Calculations on the reaction Al* + F* + Zn(C2H5)2(g) → Al(C2H5)* + ZnF(C2H5)(g) at a top Al atom (originally bonded to 6 F) on α-AlF3(01-12) at its sixfold-coordinated site (surface unit cell of 1.92 nm²) with rev-vdW-DF2//r2SCAN+rVV10 (remark: not checked against measurements) yield a ΔE_uptake of the ligand of 0.78 eV.
With rev-vdW-DF2, we obtain for the reaction Co(cyclo[C(CHCH3)CHCHCHCH])(EtCp)* → Co(EtCp)* + cyclo[C(CHCH3)CHCHCHCH]* on Si-terminated CoSi2(111) precovered with 16.1 Si per nm² (1.49 nm² surface supercell) (remark: this method puts whole depositions too far uphill) a ΔE of reaction with adsorbates at infinite separation of -1.30 eV.
With r2SCAN ΔSCF on r2SCAN+rVV10 geometries, we obtain for a surface O atom (bonded to 2 La, and to C of the adsorbate; 1.6 Å above the adsorbate-free surface's top heavy atom) beside reacted hexafluorobutadiene (split into 3 × F (on La) and C4F3 (on La and O)) on clean hexagonal La2O3(0001) (θ = 0.83 nm⁻²) (remark: its lab check passed, but had no case like this; other products may be lower; a little less sure, as it converged slowly) an E_B(O 1s) (adsorbate-free surface E_vac = 0, calibrated to one experimental line) of 537.75 eV.
With rev-vdW-DF2, we obtain for the reaction HfCpCl3* → HfCpCl2* + Cl* on Si-terminated HfSi(210) (axes b < c < a) a breaking Hf-Cl bond distance at the TS of 3.20 Å, a magnitude of the TS imaginary frequency with the slab atoms held fixed of 73 cm^-1, a net Bader charge of the adsorbate at the transition state of -0.81 e and a ΔZPE‡ (forward) of -0.03 eV.